crystal  system  functional  remark  result
Cu (copper)  V(Cu)-mediated In(Cu) diffusion, path: the lowest for long-range travel  DFT (r2SCAN)  -  migration energy 0.85 eV
amorphous InGaZnO4 of low density (5.53 g/cm³)  O atom (bonded to 2 In and 1 Zn; 3.31 Å from the defect) at an O vacancy (charge 0; the missing O was bonded to 3 In; nearest metals In at 1.8 Å, In at 2.3 Å, In at 2.3 Å, Ga at 3.6 Å and Zn at 3.6 Å)  DFT (r2SCAN)  such values missed their lab check; a learned potential made the glass  ¹⁷O quadrupolar coupling constant C_Q 5.76 MHz; asymmetry η_Q of the quadrupole coupling tensor 0.22
gas-phase ion-pair formation e⁻ + SiCpH → SiH⁺ + Cp⁻ + e⁻  -  PBE0-D3(BJ)//ωB97X-D3(BJ)  not checked against measurements  reaction threshold energy from thermochemistry at 0 K 9.47 eV
Al_Sn point defect in suspended monolayer 1T-SnS₂  -  hybrid DFT (HSE06)  such values missed their lab check  (+/−) charge transition level above the VBM 1.05 eV; (+/−) charge transition level below the CBM 1.48 eV; (+1/-1) transition level referenced to vacuum -6.40 eV
the reaction Ta(CH3O)5* → Ta(CH3O)4* + CH3O* on Al-terminated Al3Ta(110)  -  rev-vdW-DF2  this method missed its lab check; no saddle, as the path falls straight to the products  maximum energy along the proposed reaction path, relative to the adsorbed reactant 0.41 eV; highest energy on the proposed pathway, relative to the vapour-phase reactant -2.99 eV
amorphous Ga-Zn oxide (Ga:Zn = 1:1)  Ga atom (neighbours O at 1.75, 1.83 and 1.83 Å; nearest metal Zn at 2.66 Å; 2.08 Å from the defect) at an O vacancy holding one H (charge 0; as H on metal; the missing O was bonded to 2 Ga and 2 Zn; nearest metals Zn at 1.9 Å, Ga at 2.1 Å, Ga at 2.1 Å, Zn at 2.3 Å and Zn at 3.2 Å)  DFT (r2SCAN)  a learned potential made the glass; this form is never the stable one in HSE06  l = 0 component of the spin population in the atom's PAW augmentation sphere 0.022 electrons; p-electron spin moment of the atom within its PAW sphere 0.067 electrons; d-orbital spin population in the atom's PAW sphere 0.021 electrons
NH₂/H-terminated AlN(101̄0) (one NH₂ per surface Al, one H per surface N)  reaction N-AlEt2* + H → N-AlEt(CH2CH2)* + H2 (hydrogen abstraction by a radical; following N-H* + AlEt3 → N-AlEt2* + C2H6; the grafted Al is bonded to one N and one NH2 of the surface), periodic cell with a 0.93 nm² cross section  rev-vdW-DF2//r²SCAN+rVV10  not checked against measurements  E_rxn (non-interacting reactants to non-interacting products) -0.56 eV; net energy change for adsorption plus surface reaction, starting from separated reactants and excluding product desorption -0.65 eV; E_des of the gas-phase product 0.08 eV
gas-phase ion-pair formation e⁻ + GeH(NMe2)2 → GeH(NMe2)⁺ + NMe2⁻ + e⁻  -  r²SCAN-D4//ωB97X-D3(BJ)  not checked against measurements  reaction threshold energy from thermochemistry at 0 K 9.04 eV
gaseous FeH(CO)  name: carbonylhydridoiron  ωB97M-V//ωB97X-D3(BJ)  not checked against measurements  vertical ionization energy 8.49 eV; IE_ad 7.65 eV
gas-phase reaction IrFCl₂⁻ → IrFCl + Cl⁻  -  ωB97M-V//ωB97X-D3(BJ)  not checked against measurements  energy change on dissociation at 0 K 2.24 eV
amorphous Si₃N₄ substrate covered with NH₂ at 4.3 per nm² and NH at 4.3 per nm²  etch step (*N)SiF3 + HF(g) + NH3(g) → *NH + NH3(g) + SiF4(g) (HF breaking the last Si-N back bond, with NH3 as the proton's relay; once the site has reacted with 2 HF; the site also has a dative bond to *NH2), Si site with initial bond lengths Si–F 1.61, 1.61 and 1.63 Å, Si–N 1.73 and 2.15 Å, cleavage of the 1.73 Å bond, 1.16 nm² surface cell  RPBE//r²SCAN+rVV10  not checked against measurements; its edge-sharing tetrahedra may be unusually reactive; one patch of a glass that a learned potential made; one site of one small amorphous model; the surface is metastable, as it has a lower form  E_rxn (non-interacting products minus non-interacting reactants) -1.10 eV
amorphous Al₂O₃ film surface with an areal OH density of 7.2/nm²  reaction O-H* + SiMe2(C2H4CF3)(NMe2) → O-SiMe2(C2H4CF3)* + HNMe2 (SiMe2(C2H4CF3)(NMe2) = (dimethylamino)dimethyl(3,3,3-trifluoropropyl)silane), lateral cell area: 1.11 nm²  r²SCAN+rVV10  this method missed its lab check on barriers; a higher saddle may lie on the way; one patch of a glass that a learned potential made; the saddle covers only part of the step; the slab has a lower form  activation energy from the adsorbed state 0.78 eV; transition-state energy relative to the separated reactants -0.67 eV